| formula | space group | case | observed | theory | result |
|---|---|---|---|---|---|
| trigonal Zn₂CaP₂ | P-3m1 | -1% uniaxial deformation along [0001] | unstrained Zn2CaP2 (CaAl2Si2 type, P-3m1): a = 4.038, c = 6.836 Å (X-ray diffraction) | DFT (PBEsol) | a-axis lattice constant 3.994 angstrom; unit-cell edge length c 6.665 angstrom; ρ 4.198 g/cm3; mean nearest-neighbour distance 2.506 angstrom; minimum first-shell distance around P 2.410 angstrom; largest P–ligand distance in the first coordination shell 2.490 angstrom |
| zinc-blende boron nitride | - | under 16 GPa pressure | BN (cubic, F-43m) at ambient pressure: a = 3.612 Å; BN (zincblende, F-43m) at ambient pressure: density = 3.49 g/cm³ (ceramic, sintered compact) | DFT (PBEsol) | a-axis lattice constant 3.561 angstrom; ρ 3.650 g/cm3; mean nearest-neighbour distance 1.542 angstrom; minimum first-shell distance around N 1.542 angstrom; largest N–ligand distance in the first coordination shell 1.542 angstrom; relative volume variation -3.792 % |
| wurtzite CdSe | P63mc | at 2 GPa | CdSe (hexagonal, P63mc) at ambient pressure: density = 5.655 g/cm³ (single crystal, 298 K); CdSe (wurtzite, P63mc) at ambient pressure: a = 4.3, c = 7.01 Å (300 K) | DFT (PBEsol) | a-axis lattice constant 4.256 angstrom; unit-cell edge length c 6.953 angstrom; ρ 5.826 g/cm3; mean nearest-neighbour distance 2.606 angstrom; minimum first-shell distance around Se 2.606 angstrom; largest Se–ligand distance in the first coordination shell 2.610 angstrom |
| TiP-type zirconium monoarsenide | P6₃/mmc | - | a = 3.804, c = 12.867 Å (α, TiAs type, 298 K) | DFT (PBEsol) | a-axis lattice constant 3.781 angstrom; unit-cell edge length c 12.83 angstrom; ρ 6.947 g/cm3; mean nearest-neighbour distance 2.678 angstrom; minimum first-shell distance around Zr 2.645 angstrom; largest Zr–ligand distance in the first coordination shell 2.776 angstrom |